Compound & System & Functional & Remark & Smallest bond length d(W–W) [Å] & Longest W–W bond length [Å] & W–Al(ads) bond length [Å] \\
\hline
clean W(110) & surface W atom (bonded to 10 W, and to Al of the adsorbate; level with the adsorbate-free surface's top heavy atom; one of 3 alike) beside reacted AlEt3 (split into C2H5Al (on W) and 2 × C2H5 (on W)), coverage 0.88 per nm² & r2SCAN+rVV10 & other products may be lower & 2.66 & 3.28 & 2.63 \\